DFT results

compound, system, theory, remark, standard ΔG at 25 °C [kJ mol⁻¹]
"aqueous conversion of [Sn(C6H4O2)(H2O)2] (distorted seesaw, singlet, ligand bound by 2 phenolic O) to [Sn(C6H4O2)] (bent, singlet, ligand bound by 2 phenolic O)", "balanced by liquid water; ligand, in any protonation state: catecholate", r2SCAN-D4/SMD//B3LYP-D4 with no outer waters, not checked against measurements, 13.2